DFT results

Si<sub>4</sub>GeSn<sub>3</sub> (No. 146); PBEsol; incompressibility 43 GPa